r2SCAN+rVV10 gives the reaction SiMe2(nOct)(NMe2) → SiMe2(nOct)* + NMe2* (SiMe2(nOct)(NMe2) = (dimethylamino)dimethyl(octyl)silane) on a-HfO2 with an OH site density of 6.7 sites/nm² (2.39 nm² periodic slab model) (remark: this method missed its lab check on barriers; includes a rearrangement of the surface; one patch of a glass that a learned potential made) an activation barrier (from the adsorbed state) of 1.43 eV.
RPBE//r2SCAN+rVV10 gives the reaction Ru(EtCp)2 → C14H17Ru* + H* (by C-H scission; Ru(EtCp)2 = bis(ethylcyclopentadienyl)ruthenium) on clean (100) facet of Cu (1.01 nm² periodic slab model) (remark: r2SCAN+rVV10 missed its lab check on barriers; crowded by its periodic images) an activation barrier (from the adsorbed state) of 1.61 eV.
optB88-vdW//r2SCAN+rVV10 gives the reaction C2H5O* → C2H5* + O* at a full inhibitor layer of ethanol (bound by EtOH → C2H5O* + H*; 5.1 per nm²) on bare (001) face of TiSi2 in the C54 structure (Strukturbericht notation) (1.57 nm² periodic slab model) (remark: r2SCAN+rVV10 missed its lab check on layers' densities and losses; a lower path may exist; other bonds change too; the slab has a lower form) an activation barrier of 1.64 eV.
optB88-vdW//r2SCAN+rVV10 gives the reaction Ge-H* + MoCl5 → Ge-Cl* + MoHCl4 on 2×1 reconstruction of the Si0.5Ge0.5 (100) surface terminated with one hydrogen per dimerized atom (1.22 nm² periodic slab model) (remark: r2SCAN+rVV10 missed its lab check on barriers; one random arrangement of the alloy) an activation barrier (from the adsorbed state) of 0.62 eV and a transition-state energy (relative to the separated reactants) of -0.37 eV.
rev-vdW-DF2//r2SCAN+rVV10 predicts that the reaction Ru(tmm)(CO)3 → Ru(tmm)(CO)2* + CO* (Ru(tmm)(CO)3 = tricarbonyl(trimethylenemethane)ruthenium) at a full inhibitor layer of octylphosphonic acid (bound by OctPO3H2 → PC8H18O3* + ½ H2; 5.0 per nm²), less one molecule per cell, on bare TiN(100) (1.78 nm² cell) (remark: not checked against measurements; from a constrained structure, not a true saddle; its electronic state is in doubt) has an activation barrier (from the adsorbed state) of 3.72 eV.
HSE06-D3(BJ)//r2SCAN+rVV10 gives the reaction O-H* + Ru(cymene)(chd) → O-Ru(chd)(cymene·H)* (Ru(cymene)(chd) = (1,3-cyclohexadiene)(p-cymene)ruthenium) on amorphous MoO3 surface bearing 4.1 OH groups per square nanometer, a model of the native oxide on Mo metal (1.46 nm² periodic slab model) (remark: r2SCAN+rVV10 missed its lab check on barriers; a lower path may exist; a spin crossing wasn't calculated; a structure isn't fully relaxed; its electronic state is in doubt; one patch of a glass that a learned potential made) an activation barrier (from the adsorbed state) of 1.85 eV and a transition-state energy (relative to the separated reactants) of 0.04 eV.
r2SCAN+rVV10 predicts that the reaction Ru(chd)(CO)3 → Ru(CO)3* + chd* (Ru(chd)(CO)3 = tricarbonyl(1,3-cyclohexadiene)ruthenium) on amorphous RuO2 film on Ru(0001) bearing 3.8 OH/nm² (model of the native oxide on Ru) (1.57 nm² periodic slab model) (remark: this method missed its lab check on barriers; a lower, reacted state exists; one patch of a glass that a learned potential made; the saddle may be that of another motion) has an activation barrier (from the adsorbed state) of 1.49 eV.
optB88-vdW//r2SCAN+rVV10 predicts that the reaction Mo(cht)(CO)3 → MoC10H8O3* (in which its C bonds to the surface's N; Mo(cht)(CO)3 = tricarbonyl(cycloheptatriene)molybdenum) on bare TaN(100), cubic phase, distorted (1.54 nm² periodic slab model) (remark: r2SCAN+rVV10 missed its lab check on barriers; a structure isn't fully relaxed; its electronic state is in doubt; the adsorbed molecule has a nearly broken bond; the ideal slab's distortion is peculiar to this cell) has an activation barrier (from the adsorbed state) of 1.73 eV.